Relaxed structures from a DFT study of CH3OH adsorbed on Ir(211) precovered with 12.8 F per nm²

They can include metastable forms and reference structures, such as a clean host or a free molecule. Learned potentials proposed many of the starting structures, and made any amorphous part.

A slab (CF14H4Ir72O), relaxed in rev-vdW-DF2 with the first 36 atoms held:
92
Lattice="10.5678 0 0 -2.1136 10.3543 0 0 0 25" pbc="T T F"
Ir 9.511 0.863 6
Ir 7.397 2.589 6
Ir 5.284 4.314 6
Ir 3.17 6.04 6
Ir 1.057 7.766 6
Ir -1.057 9.492 6
Ir 3.523 0 6.788
Ir 1.409 1.726 6.788
Ir -0.705 3.451 6.788
Ir 7.75 5.177 6.788
Ir 5.636 6.903 6.788
Ir 3.523 8.629 6.788
Ir 5.988 0.863 7.575
Ir 3.875 2.589 7.575
Ir 1.761 4.314 7.575
Ir -0.352 6.04 7.575
Ir 8.102 7.766 7.575
Ir 5.988 9.492 7.575
Ir 0 0 8.363
Ir 8.454 1.726 8.363
Ir 6.341 3.451 8.363
Ir 4.227 5.177 8.363
Ir 2.114 6.903 8.363
Ir 0 8.629 8.363
Ir 2.466 0.863 9.151
Ir 0.352 2.589 9.151
Ir 8.806 4.314 9.151
Ir 6.693 6.04 9.151
Ir 4.579 7.766 9.151
Ir 2.466 9.492 9.151
Ir 7.045 0 9.938
Ir 4.932 1.726 9.938
Ir 2.818 3.451 9.938
Ir 0.705 5.177 9.938
Ir -1.409 6.903 9.938
Ir 7.045 8.629 9.938
Ir 9.501 0.856 10.675
Ir 7.372 2.586 10.708
Ir 5.265 4.295 10.738
Ir 3.155 6.014 10.733
Ir 1.057 7.74 10.705
Ir -1.063 9.473 10.691
Ir 1.397 1.691 11.499
Ir 9.843 3.424 11.488
Ir 7.74 5.175 11.511
Ir 5.641 6.897 11.509
Ir 3.503 8.613 11.507
Ir 1.391 10.337 11.501
Ir 5.97 0.869 12.329
Ir 1.777 4.264 12.312
Ir -0.351 6.026 12.306
Ir 5.98 9.505 12.288
Ir 3.862 2.584 12.379
Ir 8.125 7.777 12.361
Ir 8.441 1.721 13.015
Ir 0.001 8.607 13.036
Ir 8.439 10.344 13
Ir 6.388 3.506 13.061
Ir 4.292 5.248 13.068
Ir 2.15 6.94 13.057
Ir 2.428 0.823 13.798
Ir 0.317 2.517 13.832
Ir 8.84 4.307 13.79
Ir 6.755 6.094 13.812
Ir 4.617 7.815 13.784
Ir 2.436 9.499 13.796
Ir 7.082 0.058 14.549
Ir 0.647 5.053 14.536
Ir 4.866 1.59 14.623
Ir 2.649 3.318 14.638
Ir -1.237 6.875 14.623
Ir 7.032 8.817 14.571
F 6.086 3.218 15.111
F 3.971 4.88 15.091
F 1.902 6.595 15.123
F 2.012 0.246 15.601
F 2.113 9.071 15.643
F 8.5 3.837 15.712
F 6.507 5.812 15.695
F 4.362 7.494 15.66
O 10.115 1.99 15.771
F 8.613 8.462 15.817
H 9.424 2.718 15.929
F 6.041 0.777 16.201
F 3.718 2.382 16.198
F 1.49 4.16 16.247
F 6.191 9.661 16.232
F -0.809 6.264 16.408
C 0.145 1.588 17.046
H 0.145 0.496 17.085
H 1.161 1.98 17.14
H 10.068 2.011 17.828

A slab (CF14H4Ir72O), relaxed in rev-vdW-DF2 with the first 36 atoms held:
92
Lattice="10.5678 0 0 -2.1136 10.3543 0 0 0 25" pbc="T T F"
Ir 9.511 0.863 6
Ir 7.397 2.589 6
Ir 5.284 4.314 6
Ir 3.17 6.04 6
Ir 1.057 7.766 6
Ir -1.057 9.492 6
Ir 3.523 0 6.788
Ir 1.409 1.726 6.788
Ir -0.705 3.451 6.788
Ir 7.75 5.177 6.788
Ir 5.636 6.903 6.788
Ir 3.523 8.629 6.788
Ir 5.988 0.863 7.575
Ir 3.875 2.589 7.575
Ir 1.761 4.314 7.575
Ir -0.352 6.04 7.575
Ir 8.102 7.766 7.575
Ir 5.988 9.492 7.575
Ir 0 0 8.363
Ir 8.454 1.726 8.363
Ir 6.341 3.451 8.363
Ir 4.227 5.177 8.363
Ir 2.114 6.903 8.363
Ir 0 8.629 8.363
Ir 2.466 0.863 9.151
Ir 0.352 2.589 9.151
Ir 8.806 4.314 9.151
Ir 6.693 6.04 9.151
Ir 4.579 7.766 9.151
Ir 2.466 9.492 9.151
Ir 7.045 0 9.938
Ir 4.932 1.726 9.938
Ir 2.818 3.451 9.938
Ir 0.705 5.177 9.938
Ir -1.409 6.903 9.938
Ir 7.045 8.629 9.938
Ir 9.507 0.845 10.69
Ir 7.385 2.582 10.676
Ir 5.259 4.311 10.706
Ir 3.149 6.016 10.743
Ir 1.045 7.743 10.729
Ir -1.057 9.466 10.708
Ir 1.388 1.708 11.505
Ir 9.848 3.417 11.489
Ir 7.729 5.155 11.491
Ir 5.63 6.899 11.516
Ir 3.531 8.62 11.508
Ir 1.391 10.339 11.505
Ir 5.981 0.878 12.289
Ir 3.855 2.597 12.33
Ir -0.335 5.992 12.308
Ir 8.1 7.75 12.308
Ir 1.752 4.308 12.382
Ir 6.012 9.501 12.366
Ir 8.442 1.71 12.996
Ir 6.329 3.447 13.019
Ir 8.453 10.339 13.046
Ir 4.276 5.234 13.061
Ir 2.178 6.975 13.066
Ir 0.036 8.665 13.059
Ir 2.435 0.87 13.788
Ir 8.775 4.262 13.78
Ir 6.727 6.016 13.796
Ir 4.645 7.824 13.815
Ir 2.5 9.538 13.781
Ir 0.32 2.544 13.851
Ir 9.103 6.775 14.538
Ir 7.026 0.191 14.572
Ir 4.965 1.787 14.551
Ir 2.755 3.316 14.625
Ir 0.542 5.054 14.629
Ir 7.225 8.598 14.623
F 3.986 4.931 15.106
F 1.86 6.616 15.092
F -0.199 8.31 15.125
F 2.097 0.399 15.635
F 8.295 3.642 15.643
F 6.403 5.583 15.645
F 4.397 7.542 15.696
F 2.259 9.234 15.664
O -0.401 2.04 15.797
H 9.338 2.623 15.884
F 6.43 10.1 15.87
F 6.202 1.086 16.216
F 3.89 2.471 16.21
F 1.64 4.158 16.203
F -0.611 5.841 16.231
F 7.762 8.002 16.392
H 1.274 1.734 17.02
C 0.201 1.897 17.125
H 10.3 1.015 17.579
H -0.003 2.808 17.701

A slab (CF14H4Ir72O), relaxed in rev-vdW-DF2 with the first 36 atoms held:
92
Lattice="10.5678 0 0 -2.1136 10.3543 0 0 0 25" pbc="T T F"
Ir 9.511 0.863 6
Ir 7.397 2.589 6
Ir 5.284 4.314 6
Ir 3.17 6.04 6
Ir 1.057 7.766 6
Ir -1.057 9.492 6
Ir 3.523 0 6.788
Ir 1.409 1.726 6.788
Ir -0.705 3.451 6.788
Ir 7.75 5.177 6.788
Ir 5.636 6.903 6.788
Ir 3.523 8.629 6.788
Ir 5.988 0.863 7.575
Ir 3.875 2.589 7.575
Ir 1.761 4.314 7.575
Ir -0.352 6.04 7.575
Ir 8.102 7.766 7.575
Ir 5.988 9.492 7.575
Ir 0 0 8.363
Ir 8.454 1.726 8.363
Ir 6.341 3.451 8.363
Ir 4.227 5.177 8.363
Ir 2.114 6.903 8.363
Ir 0 8.629 8.363
Ir 2.466 0.863 9.151
Ir 0.352 2.589 9.151
Ir 8.806 4.314 9.151
Ir 6.693 6.04 9.151
Ir 4.579 7.766 9.151
Ir 2.466 9.492 9.151
Ir 7.045 0 9.938
Ir 4.932 1.726 9.938
Ir 2.818 3.451 9.938
Ir 0.705 5.177 9.938
Ir -1.409 6.903 9.938
Ir 7.045 8.629 9.938
Ir 9.5 0.855 10.674
Ir 7.373 2.589 10.709
Ir 5.266 4.296 10.737
Ir 3.157 6.018 10.73
Ir 1.055 7.737 10.708
Ir -1.062 9.471 10.689
Ir 1.404 1.687 11.491
Ir 9.847 3.423 11.486
Ir 7.745 5.17 11.519
Ir 5.641 6.897 11.508
Ir 3.501 8.614 11.507
Ir 1.392 10.336 11.503
Ir 5.972 0.87 12.331
Ir 1.781 4.267 12.301
Ir -0.359 6.02 12.316
Ir 5.98 9.505 12.286
Ir 3.865 2.581 12.376
Ir 8.13 7.774 12.363
Ir 8.441 1.722 13.013
Ir 0.002 8.607 13.038
Ir 8.442 10.341 12.993
Ir 6.39 3.506 13.063
Ir 4.289 5.249 13.068
Ir 2.147 6.938 13.059
Ir 2.427 0.821 13.804
Ir 0.332 2.528 13.774
Ir 6.753 6.096 13.808
Ir 4.615 7.818 13.781
Ir 2.435 9.503 13.798
Ir 8.832 4.299 13.854
Ir 0.651 5.047 14.536
Ir 7.085 0.06 14.551
Ir 4.866 1.596 14.623
Ir 2.651 3.319 14.634
Ir -1.237 6.871 14.63
Ir 7.033 8.823 14.569
F 6.054 3.256 15.117
F 3.958 4.893 15.096
F 1.893 6.595 15.128
F 2.001 0.284 15.607
F -0.141 1.919 15.644
F 2.111 9.081 15.646
F 6.446 5.865 15.703
F 4.346 7.508 15.657
O 8.555 3.474 15.8
F 8.619 8.471 15.798
H 9.302 2.785 15.893
F 6.06 0.812 16.203
F 3.724 2.386 16.189
F 1.467 4.132 16.234
F 6.174 9.66 16.226
F -0.831 6.288 16.434
H 7.529 4.817 17.018
C 8.195 3.963 17.128
H 7.667 3.132 17.618
H 9.107 4.238 17.67

A slab (CF14H4Ir72O), relaxed in rev-vdW-DF2 with the first 36 atoms held:
92
Lattice="10.5678 0 0 -2.1136 10.3543 0 0 0 25" pbc="T T F"
Ir 9.511 0.863 6
Ir 7.397 2.589 6
Ir 5.284 4.314 6
Ir 3.17 6.04 6
Ir 1.057 7.766 6
Ir -1.057 9.492 6
Ir 3.523 0 6.788
Ir 1.409 1.726 6.788
Ir -0.705 3.451 6.788
Ir 7.75 5.177 6.788
Ir 5.636 6.903 6.788
Ir 3.523 8.629 6.788
Ir 5.988 0.863 7.575
Ir 3.875 2.589 7.575
Ir 1.761 4.314 7.575
Ir -0.352 6.04 7.575
Ir 8.102 7.766 7.575
Ir 5.988 9.492 7.575
Ir 0 0 8.363
Ir 8.454 1.726 8.363
Ir 6.341 3.451 8.363
Ir 4.227 5.177 8.363
Ir 2.114 6.903 8.363
Ir 0 8.629 8.363
Ir 2.466 0.863 9.151
Ir 0.352 2.589 9.151
Ir 8.806 4.314 9.151
Ir 6.693 6.04 9.151
Ir 4.579 7.766 9.151
Ir 2.466 9.492 9.151
Ir 7.045 0 9.938
Ir 4.932 1.726 9.938
Ir 2.818 3.451 9.938
Ir 0.705 5.177 9.938
Ir -1.409 6.903 9.938
Ir 7.045 8.629 9.938
Ir 9.485 0.859 10.719
Ir 7.381 2.572 10.737
Ir 5.266 4.29 10.744
Ir 3.173 6.02 10.715
Ir 1.052 7.752 10.687
Ir -1.066 9.484 10.684
Ir 1.394 1.723 11.462
Ir 9.844 3.434 11.51
Ir 7.736 5.171 11.515
Ir 5.622 6.892 11.522
Ir 3.507 8.602 11.516
Ir 1.402 10.32 11.476
Ir 5.952 0.836 12.32
Ir 3.883 2.582 12.309
Ir 1.753 4.301 12.306
Ir -0.346 6.031 12.293
Ir 8.095 7.78 12.317
Ir 5.98 9.481 12.329
Ir 2.092 6.879 13.031
Ir -0.023 8.617 13.035
Ir 8.45 10.353 13.029
Ir 8.466 1.747 13.098
Ir 6.387 3.489 13.089
Ir 4.255 5.209 13.097
Ir 2.447 0.84 13.744
Ir 0.382 2.562 13.79
Ir 8.864 4.358 13.798
Ir 6.733 6.101 13.802
Ir 4.564 7.793 13.82
Ir 2.414 9.469 13.821
Ir 4.786 1.576 14.596
Ir 2.723 3.323 14.582
Ir 0.768 5.256 14.567
Ir -1.317 6.977 14.564
Ir 7.113 8.685 14.644
Ir 4.84 10.275 14.589
F 6.085 3.13 15.126
F 8.193 1.48 15.19
F 4.013 4.848 15.156
F 6.448 5.644 15.629
F 4.15 7.33 15.626
F 1.883 8.934 15.608
F 0.024 2.092 15.689
F 8.621 4.042 15.675
H 10.314 0.622 15.817
O 8.254 9.978 15.975
F 2.474 3.061 16.448
F 0.966 5.402 16.426
F -1.245 7.079 16.447
F 6.603 8.069 16.365
F 4.625 9.991 16.448
F 4.608 1.34 16.472
C 8.496 9.769 17.406
H -1.031 9.445 17.52
H 7.809 9.008 17.784
H 10.427 0.376 17.901

A slab (CF14H4Ir72O), relaxed in rev-vdW-DF2 with the first 36 atoms held:
92
Lattice="10.5678 0 0 -2.1136 10.3543 0 0 0 25" pbc="T T F"
Ir 9.511 0.863 6
Ir 7.397 2.589 6
Ir 5.284 4.314 6
Ir 3.17 6.04 6
Ir 1.057 7.766 6
Ir -1.057 9.492 6
Ir 3.523 0 6.788
Ir 1.409 1.726 6.788
Ir -0.705 3.451 6.788
Ir 7.75 5.177 6.788
Ir 5.636 6.903 6.788
Ir 3.523 8.629 6.788
Ir 5.988 0.863 7.575
Ir 3.875 2.589 7.575
Ir 1.761 4.314 7.575
Ir -0.352 6.04 7.575
Ir 8.102 7.766 7.575
Ir 5.988 9.492 7.575
Ir 0 0 8.363
Ir 8.454 1.726 8.363
Ir 6.341 3.451 8.363
Ir 4.227 5.177 8.363
Ir 2.114 6.903 8.363
Ir 0 8.629 8.363
Ir 2.466 0.863 9.151
Ir 0.352 2.589 9.151
Ir 8.806 4.314 9.151
Ir 6.693 6.04 9.151
Ir 4.579 7.766 9.151
Ir 2.466 9.492 9.151
Ir 7.045 0 9.938
Ir 4.932 1.726 9.938
Ir 2.818 3.451 9.938
Ir 0.705 5.177 9.938
Ir -1.409 6.903 9.938
Ir 7.045 8.629 9.938
Ir 9.5 0.842 10.746
Ir 7.399 2.568 10.708
Ir 5.272 4.308 10.68
Ir 3.152 6.036 10.71
Ir 1.034 7.744 10.737
Ir -1.07 9.478 10.739
Ir 1.395 1.705 11.517
Ir 9.865 3.427 11.481
Ir 7.718 5.159 11.476
Ir 5.611 6.879 11.515
Ir 3.515 8.614 11.512
Ir 1.401 10.337 11.513
Ir 5.979 0.86 12.297
Ir 3.868 2.587 12.292
Ir 1.752 4.312 12.305
Ir -0.352 6.052 12.301
Ir 8.077 7.727 12.309
Ir 5.977 9.46 12.308
Ir 6.328 3.433 13.028
Ir 4.207 5.145 13.024
Ir 0.027 0.015 13.108
Ir 8.482 1.749 13.1
Ir 2.159 6.954 13.062
Ir 0.028 8.681 13.092
Ir 2.509 0.914 13.8
Ir 0.363 2.632 13.808
Ir 8.793 4.326 13.751
Ir 6.682 5.993 13.818
Ir 4.611 7.76 13.829
Ir 2.515 9.538 13.81
Ir 4.991 1.833 14.566
Ir 2.874 3.53 14.56
Ir 0.605 5.076 14.598
Ir 9.049 6.753 14.577
Ir 6.998 8.524 14.581
Ir 4.912 10.33 14.575
F 1.853 6.641 15.12
F 8.191 1.593 15.219
F -0.26 8.31 15.154
F 8.242 10.076 15.182
F 6.275 5.375 15.61
F 4.241 7.26 15.644
F 2.264 0.6 15.677
F 0.086 2.24 15.676
F 2.156 9.171 15.657
F 5.214 2.027 16.42
F 2.949 3.643 16.446
F 6.776 8.221 16.437
F 4.659 10.009 16.421
F 8.834 6.395 16.511
O 0.296 4.952 16.676
H -0.636 5.33 16.786
H 2.179 5.474 17.408
H 0.953 6.802 17.471
C 1.137 5.729 17.605
H 0.844 5.396 18.609

A slab (CF14H4Ir72O), relaxed in rev-vdW-DF2 with the first 36 atoms held:
92
Lattice="10.5678 0 0 -2.1136 10.3543 0 0 0 25" pbc="T T F"
Ir 9.511 0.863 6
Ir 7.397 2.589 6
Ir 5.284 4.314 6
Ir 3.17 6.04 6
Ir 1.057 7.766 6
Ir -1.057 9.492 6
Ir 3.523 0 6.788
Ir 1.409 1.726 6.788
Ir -0.705 3.451 6.788
Ir 7.75 5.177 6.788
Ir 5.636 6.903 6.788
Ir 3.523 8.629 6.788
Ir 5.988 0.863 7.575
Ir 3.875 2.589 7.575
Ir 1.761 4.314 7.575
Ir -0.352 6.04 7.575
Ir 8.102 7.766 7.575
Ir 5.988 9.492 7.575
Ir 0 0 8.363
Ir 8.454 1.726 8.363
Ir 6.341 3.451 8.363
Ir 4.227 5.177 8.363
Ir 2.114 6.903 8.363
Ir 0 8.629 8.363
Ir 2.466 0.863 9.151
Ir 0.352 2.589 9.151
Ir 8.806 4.314 9.151
Ir 6.693 6.04 9.151
Ir 4.579 7.766 9.151
Ir 2.466 9.492 9.151
Ir 7.045 0 9.938
Ir 4.932 1.726 9.938
Ir 2.818 3.451 9.938
Ir 0.705 5.177 9.938
Ir -1.409 6.903 9.938
Ir 7.045 8.629 9.938
Ir 9.495 0.849 10.744
Ir 7.387 2.571 10.744
Ir 5.288 4.292 10.717
Ir 3.166 6.034 10.684
Ir 1.052 7.76 10.684
Ir -1.078 9.492 10.716
Ir 1.397 1.704 11.519
Ir 9.853 3.439 11.516
Ir 7.73 5.161 11.52
Ir 5.617 6.881 11.509
Ir 3.504 8.607 11.509
Ir 1.394 10.333 11.507
Ir 5.969 0.829 12.314
Ir 3.855 2.573 12.307
Ir 1.768 4.312 12.291
Ir -0.355 6.048 12.288
Ir 8.085 7.748 12.302
Ir 5.959 9.466 12.313
Ir 4.217 5.157 13.036
Ir 2.103 6.89 13.014
Ir -0.018 8.619 13.035
Ir 0.012 0.025 13.104
Ir 8.489 1.768 13.117
Ir 6.36 3.467 13.104
Ir 2.494 0.853 13.813
Ir 0.41 2.646 13.803
Ir 8.847 4.378 13.806
Ir 6.678 6.066 13.813
Ir 4.557 7.746 13.82
Ir 2.451 9.464 13.82
Ir -1.332 6.977 14.543
Ir 4.868 1.664 14.576
Ir 2.87 3.559 14.566
Ir 0.797 5.283 14.556
Ir 7.004 8.552 14.576
Ir 4.856 10.258 14.586
F 8.234 1.457 15.177
F 6.16 3.165 15.19
F 8.207 10.126 15.189
F 2.138 0.443 15.649
F 6.347 5.635 15.649
F 4.117 7.187 15.614
F 1.982 8.916 15.614
F 0.165 2.358 15.685
F 8.63 4.084 15.695
F 4.609 1.351 16.423
F 3.011 3.627 16.449
F 6.762 8.235 16.427
F 4.614 9.959 16.439
F -1.338 6.912 16.487
O 0.716 5.45 16.612
H -0.178 5.87 16.808
H 2.708 5.794 17.109
H 1.66 7.263 17.143
C 1.732 6.196 17.383
H 1.514 5.996 18.439
